Calculated properties

formula; symmetry; system; functional; remark; result
unsupported (100) nanosheet comprising 6 cationic layers of m-HfO2 (P21/c); -; O-to-N exchange at 3:2, 1× per face per 27 Å² cell; r2SCAN+rVV10; "the same calculation in HSE06 missed its lab check; the k-mesh can miss a band edge"; "ionization energy from the bulk VBM at the surface with the higher vacuum level 6.08 eV; IE from the bulk valence band edge (lower-E_vac face) 5.97 eV"
CoSi2; Fm-3m; unsupported 0.44-nm-thick nanosheet with (100) faces, made, 3 atomic layers, Si-terminated on both sides, T = 300 K, transport along [011]; r2SCAN; not checked against measurements; "ballistic conductance per unit width at E − E_F = -0.2 eV 7.85 G₀/nm; ballistic conductance per unit width at E − E_F = -0.1 eV 7.48 G₀/nm; ballistic conductance per unit width at E − E_F = +0.1 eV 8.00 G₀/nm; ballistic conductance per unit width at E − E_F = +0.2 eV 8.00 G₀/nm"